DFT results

Mn2AgAl3 (P4/mmm, tetragonal), neutral Va(Al) center (next to 4 Al and 8 Mn), 24-atom cell | HSE12 | electronic density of states near the Fermi level (within about 0.4 eV) 0.255 states/eV per atom | spin polarisation near the Fermi level -10.08 % | net μ_spin per cell 27.84 μ_B | maximum atom-resolved spin moment 3.781 μ_B